{"compound": "t-ZrO₂ (101) slab in vacuum (P42/nmc, 6 cation layers)", "system": "hkl for a 3.6 × 3.6 × 5.2 Å cell, bare, 1 × (Zr → Zn) and 1 V_O per 45 Å² cell, dopants mid-slab", "method": "LDA on r2SCAN+rVV10 geometries", "remark": "not checked against measurements; the doped film is only metastable; includes a rearrangement of a face", "E_sol (wurtzite ZnO consumed, monoclinic ZrO₂ released) [eV per Zn]": 1.928, "magnitude of the doping-induced change in the vacuum-level step [eV]": 0.26}
{"compound": "M-phase (P21/c) Hf₀.₅Zr₀.₅O₂ (-111) film with 6 layers of metal ions and vacuum on both sides", "system": "Hf/Zr alternating planes, non-passivated, 1 Zn_Hf and 1 V_O in each 44 Å² cell, dopants placed in the second cation layer", "method": "one-shot HSE06 on r2SCAN+rVV10 orbitals and geometries", "remark": "not checked against measurements", "E_sol (wurtzite ZnO consumed, monoclinic HfO₂ released) [eV per Zn]": 1.704}
{"compound": "C2/m β-Ga₂O₃ as a free-standing (100) film of 6 cation layers", "system": "(hkl) relative to a 12.2 Å × 3.0 Å × 5.8 Å cell, 2 × 1 in-plane supercell, adsorbate-free, 2 Zn on Ga sites with 1 V_O per 35 Å² cell, dopants in the slab's central layers", "method": "r2SCAN+rVV10", "remark": "not checked against measurements", "solution energy (taking up wurtzite ZnO and giving off β-Ga2O3) [eV per Zn]": 0.909, "magnitude of the doping-induced change in the vacuum-level step [eV]": 0.12}